DFT results

crystal	symmetry	method	remark	energy relative to the Pmmn order [meV/atom]
CNZr2	C2/c	SCAN	doubtful: it includes the strain energy of another functional's geometry	-1.189